Calculations on Re<sub>3</sub>GeAs<sub>6</sub>(211) surface (#139) with RPBE yield an adsorption energy of H by RPBE of -0.33 eV.

With RPBE, we obtain for the (010) surface of MnN (C2) an adsorption energy of H by RPBE of -0.67 eV, an adsorption energy of OH by RPBE of -0.35 eV and an adsorption energy of H less that of OH by RPBE of -0.31 eV.